formula, symmetry, case, functional, result
Zr3CN2, P-3m1, -, LDA, density of states N(E) averaged over approximately EF ± 0.2 eV 0.297 states/eV per atom
Al4P3As, R3m, -, LDA, computed band gap 1.26 eV
(010)-oriented CSi7 surface, Cm, 7.3 Å thick film, PBEsol, electron work function 4.91 eV
(100)-oriented rutile germanium(IV) oxide surface, P4_2/mnm, 11.1 Å thick film, PBEsol, ionization energy 8.34 eV